Computed values

compound  case  functional  remark  result
a bilayer of HfSSe (Se-Hf-S from the bottom) on HfS2 sliding from AbC AbC to AbC BcA stacking  sites lettered from the bottom, anions in capitals, strained to a common lattice  r²SCAN+rVV10  not checked against measurements  lattice constant 3.656 Å; biaxial strain of the HfS2 layer 0.80 %; biaxial strain of the HfSSe (Se-Hf-S from the bottom) layer -0.83 %; magnitude of the electrostatic potential step across a lone HfSSe layer on this lattice 0.040 V; change in the electrostatic potential step (vacuum above minus below) 29.8 mV; switchable 2D polarization (half the magnitude of the change in the vertical dipole per area) 0.132 pC/m
parallel bilayer of boron phosphide sliding from Ab Bc to Ab Ca stacking  sites lettered from the bottom, anions in capitals  optB86b-vdW  not checked against measurements  lattice constant (fixed at the lone layer's) 3.212 Å; change in the electrostatic potential step (vacuum above minus below) -314.8 mV; switchable 2D polarization (half the magnitude of the change in the vertical dipole per area) 1.394 pC/m; peak interlayer shear stress 323 MPa; 2D elastic constant C11 of one layer 145.7 N/m; 2D elastic constant C12 of one layer 39.3 N/m
6L WSe2 with layer sequence AbA–BcB–CaC–BcB–AbA–BcB (bottom to top)  sites lettered from the bottom, anions in capitals  rev-vdW-DF2  not checked against measurements  lattice constant (fixed at the lone layer's) 3.299 Å; electrostatic potential step (vacuum above minus below) -53.5 mV; out-of-plane 2D polarization (positive upward) -0.474 pC/m
parallel bilayer of CdI2-type ZnBr2 on GaSe sliding from AbbA BcA to AbbA CaB stacking  sites lettered from the bottom, anions in capitals, strained to a common lattice  r²SCAN+rVV10  not checked against measurements  lattice constant 3.741 Å; biaxial strain of the GaSe layer -0.26 %; biaxial strain of the CdI2-type ZnBr2 layer 0.46 %; change in the electrostatic potential step (vacuum above minus below) 18.0 mV; switchable 2D polarization (half the magnitude of the change in the vertical dipole per area) 0.080 pC/m; interlayer binding energy (in AbbA BcA stacking) 13.62 meV/Å²
Ga2SSe (GaSe structure) bilayer, layers ordered S-Ga-Ga-Se then Se-Ga-Ga-S going up, under AbbA BccB → AbbA CaaC sliding  sites lettered from the bottom, anions in capitals  optB86b-vdW  not checked against measurements  lattice constant (fixed at the lone layer's) 3.684 Å; change in the electrostatic potential step (vacuum above minus below) 47.1 mV; switchable 2D polarization (half the magnitude of the change in the vertical dipole per area) 0.209 pC/m; 2D elastic constant C11 of one layer 79.4 N/m; 2D elastic constant C12 of one layer 18.2 N/m
antiparallel bilayer CdI2-type CaCl2, sliding AbC AcB → AbC BaC  sites lettered from the bottom, anions in capitals  DFT-LDA  not checked against measurements  lattice constant (fixed at the lone layer's) 3.986 Å; change in the electrostatic potential step (vacuum above minus below) 177.0 mV; switchable 2D polarization (half the magnitude of the change in the vertical dipole per area) 0.783 pC/m; sliding barrier 16.59 meV per unit cell; sliding barrier per area 1.206 meV/Å²; peak interlayer shear stress 275 MPa
4-layer GaSe with AbbA BccB CbbC AccA stacking  sites lettered from the bottom, anions in capitals  r²SCAN+rVV10  -  lattice constant (fixed at the lone layer's) 3.751 Å
single CuInP2S6-type layer of AgSbP2Se6  relaxed from a polar start, dipole pointing down  r²SCAN+rVV10  it has no polar well  lattice constant 6.614 Å
bilayer of boron phosphide on MoSSe (Se-Mo-S from the bottom) sliding from AbA Bc to AbA Ca stacking  sites lettered from the bottom, anions in capitals, strained to a common lattice  rev-vdW-DF2  not checked against measurements  lattice constant 3.218 Å
a bilayer of H-MoSeTe (Te-Mo-Se from the bottom) on H-MoSeTe (Se-Mo-Te from the bottom) sliding from AbA BcB to AbA CaC stacking  sites lettered from the bottom, anions in capitals  DFT-LDA  not checked against measurements  lattice constant (fixed at the lone layer's) 3.355 Å; change in the electrostatic potential step (vacuum above minus below) 75.7 mV; switchable 2D polarization (half the magnitude of the change in the vertical dipole per area) 0.335 pC/m; sliding barrier 19.59 meV per unit cell; sliding barrier per area 2.010 meV/Å²; peak interlayer shear stress 530 MPa